First-principles data

La18Ni12O41 [Cm], interstitial Mg; r²SCAN; binding energy of a single interstitial Mg atom 0.27 eV; voltage on addition of one Mg atom 0.14 V; relaxation volume of one Mg interstitial 29.9 Å³; change in total magnetic moment of the cell on adding one Mg atom 0.00 μ_B